Calculated properties

Formula & Symmetry & System & Theory & Remark & Result \\
\hline
Ir(111), with a quarter layer of O in fcc hollows (2×2) & - & Ga atom (in Cl2Ga; bonded to 2 Cl, and to 2 Ir of the surface) of reacted GaCl3 (split into Cl2Ga (on Ir) and Cl (on Ir)), coverage 0.98 per nm² & r²SCAN on r²SCAN+rVV10 geometries & other products may be lower & Bader charge of Ga (ground state) 1.22 e; Bader charge of Ga (with the core hole, counting its charge) 1.26 e; adsorbate's gain of Bader electrons with the core hole (which overstates the charge transfer) 0.92 \\
GaN(0001) with NH$_{2}$ on three of every four top Ga atoms and NH$_{3}$ on the fourth, with adsorbed CHF$_{3}$ & - & coverage 0.95 per nm², intact & r²SCAN+rVV10 & the slab has an unscreened polarization field & shortest nonbonded distance from adsorbate H to surface H 2.22 Å; largest change in C-F bond length on adsorption 0.007 Å; largest change in C-H bond length on adsorption 0.001 Å \\
beta-Ga$_{2}$O$_{3}$ & - & substitutional Be on the Ga site paired with substitutional Mg on the Ga site, charge -1, spin 1/2, on the Ga site with 4 O at a mean 1.84 Å and the Ga site with 6 O at a mean 2.00 Å, about C1 symmetry, nucleus: O with 1 Be at 1.73 Å, 1 Ga at 1.91 Å and 1 Mg at 2.17 Å, with the most spin & r²SCAN on HSE06 geometries & - & quadrupole coupling eQVzz/h of ¹⁷O -10.6 MHz; net spin on the atom (in its Voronoi cell) 0.735 electrons \\
reaction NiCl$_{2}$* → NiCl* + Cl* on Ni-terminated δ-Ni$_{2}$Si(100) (axes b < a < c) precovered with 11.5 H per nm² & - & 1.05 nm² cell & rev-vdW-DF2 & - & Ni-Cl distance in the transition state (breaking bond) 2.87 Å; magnitude of the transition state's imaginary frequency (rigid slab) 49 cm-1; net Bader charge on the adsorbate in the transition state -0.76 e; zero-point correction to the forward barrier -0.02 eV \\
bare amorphous InGaZnO4 & - & N atom (in C10H30N5Ta; bonded to 2 C and Ta, and to Ga of the surface; one of 2 alike) of reacted Ta(NMe2)5 (split into C8H24N4Ta (on Ga and O) and C2H6N (on Ga)), coverage 0.86 per nm² & r²SCAN ΔSCF on r²SCAN+rVV10 geometries & not checked against measurements; one small patch, and a learned potential made the glass; other products may be lower & core-level N 1s binding-energy shift (relative to N bonded to 2 C and Ta in gaseous Ta(NMe2)5, a mean over 5 such atoms) 1.35 eV; initial-state part of the N 1s shift (relative to N bonded to 2 C and Ta in gaseous Ta(NMe2)5, a mean over 5 such atoms) 2.28 eV; final-state (screening) part of the N 1s shift (relative to N bonded to 2 C and Ta in gaseous Ta(NMe2)5, a mean over 5 such atoms) -0.93 eV \\
pristine monoclinic ZrO$_{2}$($\bar{1}$11) & - & surface Zr atom (bonded to 6 O, and to F of the adsorbate; 1.1 Å below the adsorbate-free surface's top heavy atom; one of 2 alike) beside intact adsorbed hexafluorobutadiene, coverage 0.75 per nm² & PBEsol ΔSCF on r²SCAN+rVV10 geometries & its lab check passed, but had no case like this; at best metastable, as a reacted form is lower; less sure for a transition metal in a compound & core-level Zr 3d5/2 binding-energy shift (relative to the substrate's own line) 0.12 eV \\
O vacancy near the monoclinic-ZrO$_{2}$(001)/amorphous-SiO$_{2}$ interface & - & 3.5 Å into the monoclinic ZrO2 from interface 2, at a site bonded to 3 Zr & HSE06 & one site in one model; a nearby site is lower; a lower state of another sort isn't counted; this method missed its lab check & vertical level above valence band of monoclinic ZrO2 (charge +1 to 0) 5.03 eV; relaxation energy after the vertical transition (charge +1 to 0) 0.93 eV; vertical level above valence band of monoclinic ZrO2 (charge 0 to +1) 3.06 eV; relaxation energy after the vertical transition (charge 0 to +1) 1.03 eV; mass-weighted displacement ΔQ between the charge states (+1/0) 2.9 amu^½ Å \\
elementary step AlH(CH$_{3}$)$_{2}$* → Al(CH$_{3}$)$_{2}$* + H* on Al$_{3}$Sc(111) (Al/Sc termination, Cl precoverage 8.6 nm⁻²) & - & 1.16 nm² cell & harmonic transition-state theory on RPBE//rev-vdW-DF2 & the layer rearranges into a higher form than its reference, and a lower one may exist; the saddle has no imaginary mode on a rigid slab & log10 of the backward rate constant in s⁻¹ (300 °C, per site at unit coverages) 6.2 \\
van der Waals heterostructure of monolayer PtSe$_{2}$ on polar monolayer Ga$_{2}$S$_{3}$ (α-In$_{2}$Se$_{3}$ structure) & - & 1×1 on 1×1 cells, the polar layer strained to fit, the polar layer's dipole towards PtSe2, which lies on its fourfold side & rev-vdW-DF2 & not checked against measurements; sensitive to the choice of valence shells & interlayer binding energy 17.44 meV/Å²; interlayer spacing between the facing atomic planes 2.950 Å \\
GaP & - & substitutional As on the Ga site, charge -1, spin 1/2, about C3v symmetry, nucleus: P with 3 Ga at 2.32 Å, 3.17 Å from the atom with the most spin & HSE06 & the isotropic part lacks core polarization & principal ³¹P hyperfine value (smallest in size) 104 MHz; principal ³¹P hyperfine value (middle in size) 104 MHz; principal ³¹P hyperfine value (largest in size) 122 MHz \\
CdS & P63mc & wurtzite structure, in tension along [10-10], other stresses relaxed & HSE06 on r²SCAN geometries & the same calculation in r2SCAN missed its lab check & ideal tensile strength (estimated at r2SCAN's peak strain) 10.5 GPa \\
reaction MoH2(EtCp)2* → MoH2(EtCp)* + (EtCp)* on Mo(110) precovered with 1.7 (EtCp) per nm² & - & 1.75 nm² cell & harmonic transition-state theory on optB88-vdW//rev-vdW-DF2 & the same calculation in rev-vdW-DF2 missed its lab check on clean surfaces' barriers; only an estimate, as no saddle converged; may be too fast, as any rise to the separated fragments isn't counted & log10 of the reaction probability per collision from the gas (300 °C, if the layer doesn't block it) 0.0 \\
interstitial O near the interface of SiO2 on Si0.5Ge0.5(001) strained to Si & - & 0.8 Å into the Si0.5Ge0.5 from interface 2, bonded to 2 Si at charge 0, bonded to 2 Si at charge -2 & TASK & one site in one model; one charge is only metastable; its rebonding leaves an atom further out short of a bond; not converged with the cell's size; its depth differs with its charge; the same calculation in HSE06 missed its lab check & transition level above valence band of Si0.5Ge0.5 (0/-1) 2.52 eV; transition level above valence band of Si0.5Ge0.5 (0/-2) 1.63 eV \\
aqueous cleavage of the Si-O bond of Si(OSiH3)2(O⁻)-OSiH3 (a cluster model of SiO2 in an alkali) by water (helped by H3PO4) & - & 3 further explicit waters, etchant at 1 mol/L, associative path & B3LYP-D4/C-PCM & this method missed its lab check & Gibbs energy rise at 25 °C (between the two points that set ωB97M-V's barrier) 57.8 kJ/mol \\
interstitial H in amorphous In-Al oxide (In:Al = 2:1) & - & mean over sites & r2SCAN & a learned potential made the glass; not checked against measurements; leaves out levels buried in the valence band, so may be too shallow; some of its traps are shallow in r2SCAN, and may ionise in a larger cell & filled Kohn-Sham defect level relative to the conduction band minimum (charge -1, as a hydroxyl beside two trapped electrons) -0.20 eV \\
pristine monoclinic HfO$_{2}$(001) & - & C atom (bonded to H, 2 C and Ru; one of 8 alike) of intact adsorbed RuCp2, coverage 0.95 per nm² & PBEsol ΔSCF on r²SCAN+rVV10 geometries & its lab check passed, but had no case like this; the surface is metastable, as it has a lower form; a bond of the surface opens & core-level C 1s binding energy (from the vacuum level of the adsorbate-free surface, calibrated to one measured line) 290.74 eV \\
4H-SiC & #186 & substitutional H on the C site, 4H polytype, quasi-cubic (k) C site, charge -1, H relaxed off the site, no free-carrier scattering, averaged over directions & HSE06 (partly with r²SCAN force constants) + T-matrix and Boltzmann transport & the same calculation in r2SCAN missed its lab check on dopants that give free carriers; the defect's scattering is probably a little low; from a small supercell, whose images affect the defect strongly; rough, as an atom is too loosely held to be harmonic & lattice thermal conductivity at 300 K (1e17 defects/cm³) 463 W/(m K); lattice thermal conductivity at 300 K (1e18 defects/cm³) 418 W/(m K); lattice thermal conductivity at 300 K (1e19 defects/cm³) 271 W/(m K); lattice thermal conductivity at 300 K (1e20 defects/cm³) 95.3 W/(m K) \\
amorphous Al$_{2}$O$_{3}$ surface carrying 7.2 × 10¹⁴ OH/cm² & - & band of the antisymmetric Al-O stretch of O bonded to three Al and Hf (mixed with the motion of the slab's own bonds; one mode per cell) at the reacting site after the step O-H* + HfCl4 → O-HfCl3* + HCl, 1.1 nm² cell & PBEsol & such values missed their lab check in r2SCAN+rVV10; one small patch, and a learned potential made the glass; other bonds also changed, which the equation doesn't show; the product may have lower forms & harmonic wavenumber 729 cm-1 \\
gaseous AlH(NHtBu) & - & name: (tert-butylamido)hydridoaluminium & binary-encounter-Bethe (BEB) theory on Hartree-Fock orbitals with an ωB97M-V threshold & this method missed its lab check & peak total electron-impact ionization cross section 16.4 Å² \\
atomic F on the mixed Hf/N-terminated HfN(100) surface & - & - & detailed balance with unit sticking on optB88-vdW//rev-vdW-DF2 & the same calculation in rev-vdW-DF2 missed its lab check on binding energies & log10 of the desorption rate constant in s⁻¹ (200 °C) -53.0; log10 of the desorption rate constant in s⁻¹ (300 °C) -41.2; log10 of the desorption rate constant in s⁻¹ (400 °C) -33.0 \\
bond scission of adsorbed SiCl$_{4}$ that gives SiCl$_{3}$* and Cl* on nickel (111) & - & - & optB88-vdW//rev-vdW-DF2 & not checked against measurements & reaction energy (each species adsorbed separately) -1.42 eV \\
CH3C(CH2)NCHCH adsorbed on Ni/Si-terminated NiSi(010) (axes b < a < c) & - & - & rev-vdW-DF2 & this method missed its lab check & formation energy (against CH4(g), NH3(g) and H2(g)) 3.79 eV \\
Ta(CH$_{3}$OH)(CH$_{3}$O)$_{4}$(NH$_{2}$)* decomposition to Ta(CH$_{3}$O)$_{4}$(NH$_{2}$)* and CH$_{3}$OH* over the N-terminated (10$\bar{1}$1) facet of epsilon-TaN & - & - & r²SCAN+rVV10//rev-vdW-DF2 & the same calculation in rev-vdW-DF2 missed its lab check & activation barrier from the adsorbed reactant 0.33 eV \\
gallium zinc oxide (amorphous, 2 Ga per 1 Zn) & - & O atom (bonded to 3 Ga; 2.85 Å from the defect) at interstitial H (charge -1; as H on metal; nearest metals Zn at 1.6 Å, Ga at 1.9 Å, Ga at 2.9 Å, Ga at 2.9 Å and Ga at 3.0 Å) & r2SCAN & not checked against measurements; a learned potential made the glass; usually not the lowest form at this charge; without the cell's charged background, about 0.2 eV higher per unit of positive charge; with the core hole its sign may differ & initial-state O 1s binding-energy shift (relative to its element's mean in the defect-free film) -0.17 eV; initial-state O 1s binding-energy shift (relative to the same atom without the defect) -0.21 eV \\